PBE+D3(BJ) gives wurtzite AlN in P63mc (+1.6% biaxial strain in the (10-10) plane) a total (electronic + ionic) dielectric constant of 9. Experimentally, unstrained AlN (P63mc) has a static permittivity of 8.8 (at 10 GHz).